Computed values

[TASK] InGaSe2 (space group R3m), in the unit cell of InAlSe2: electronic density of states near the Fermi level (within about 0.2 eV) = 0.083 states/eV per atom
[DFT-HSE06] alpha-Ta2C (space group P-3m1), [11-20]–[1-100] shear strain: +2.4%: electronic density of states near the Fermi level (within about 0.2 eV) = 0.205 states/eV per atom, E_strain = 3.504 meV/atom, shear stress σ_s = 3.724 GPa